Computed values

DFT-r2SCAN gives Ba4Mg3Ag2 [No. 12] a Ba 5d partial density of states at the Fermi level per eV per Ba atom of 1.05 and an Ag 4d partial density of states at the Fermi level per eV per Ag atom of 0.030.